Simulation summary

DD-r2SCAN predicts that P on N's site in β-Si3N4 [P63/m] (in its lowest form at each charge) (remark: not checked against measurements) has a trace of the relaxation volume tensor for q = +2, E_F at the VBM of 12.5 Å3, a relaxation volume ΔV_rel of the +2 charge state, Fermi energy at the conduction band edge of 17.0 Å3, a slope of defect formation energy vs. (001) biaxial tensile strain, charge state +2, Fermi level at VBM of -618 meV/% and a first derivative of the defect formation energy with respect to tensile strain, [100] uniaxial stress, q = +2, Fermi level pinned at the top of the valence band of -178 meV/%. HSE06 predicts that N on O's site next to N on O's site in rutile SnO2 [P42/mnm] (in its lowest form at each charge) (remark: not checked against measurements) has a trace of the relaxation volume tensor for q = -1, E_F at the VBM of 6.1 Å3 and a relaxation volume ΔV_rel of the -1 charge state, Fermi energy at the conduction band edge of -2.7 Å3. HSE06 gives a N substitutional on O (N(O)) in baddeleyite (zirconia) (global-minimum configuration found for each charge state) (remark: not checked against measurements) a trace of the relaxation volume tensor for q = +4, E_F at the VBM of 8.9 Å3 and a relaxation volume ΔV_rel of the +4 charge state, Fermi energy at the conduction band edge of 6.6 Å3. r2SCAN predicts that Hᵢ diffusion in molybdenum monocarbide [P6̄m2] (H adjacent to 1 C at the highest saddle of the three-dimensional diffusion path, with host C shifted out of lattice positions) (remark: rough, from a coarse k-mesh) has a defect relaxation volume of 3.4 Å3. r2SCAN gives a defect pair of a B substitutional on Mg and a B substitutional on Mg (B(Mg)–B(Mg)) in periclase (magnesium oxide) (global-minimum configuration found for each charge state) (remark: not checked against measurements) a trace of the relaxation volume tensor for q = -1, E_F at the VBM of 10.5 Å3 and a relaxation volume ΔV_rel of the -1 charge state, Fermi energy at the conduction band edge of 0.7 Å3. r2SCAN gives S on Co's site in B20 CoSi [P213] (remark: not checked against measurements) a defect relaxation volume of 9.7 Å3, a biaxial strain coefficient of the defect formation energy ((001) plane, tensile positive), lowest value over all orientations of -207 meV/%, a biaxial strain coefficient of the defect formation energy ((001) plane, tensile positive), highest value over all orientations of -166 meV/%, a rate of change of the formation energy with uniaxial-stress tensile strain along [100], lowest value over orientations of -80 meV/% and a strain derivative of the defect formation energy for uniaxial stress along [100] (tensile strain positive), maximum over defect orientations of -50 meV/%. DD-r2SCAN gives C on P's site in zinc-blende InP [F-43m] (in its lowest form at each charge) a trace of the relaxation volume tensor for q = -1, E_F at the VBM of -22.0 Å3, a relaxation volume ΔV_rel of the -1 charge state, Fermi energy at the conduction band edge of -36.1 Å3, a slope of defect formation energy vs. (001) biaxial tensile strain, charge state -1, Fermi level at VBM of 89 meV/% and a first derivative of the defect formation energy with respect to tensile strain, [110] uniaxial stress, q = -1, Fermi level pinned at the top of the valence band of 44 meV/%. r2SCAN predicts that a defect pair of a vacant N site and a Ge substitutional on Ga (Vac(N)–Ge(Ga)) in alpha-gallium nitride (global-minimum configuration found for each charge state) (remark: the pair may not be bound; not checked against measurements) has a trace of the relaxation volume tensor for q = +2, E_F at the VBM of 1.8 Å3, a relaxation volume ΔV_rel of the +2 charge state, Fermi energy at the conduction band edge of 13.2 Å3, a slope of defect formation energy vs. (001) biaxial tensile strain, charge state +2, Fermi level at VBM of -80 meV/%, a dE_f/dε for uniaxial stress ∥ [100] (ε > 0 in tension, q = +2, E_F = E_VBM, min. over orientations) of -34 meV/% and a max. dE_f/dε over orientations (uniaxial stress ∥ [100], tensile ε > 0, q = +2, E_F = E_VBM) of -23 meV/%.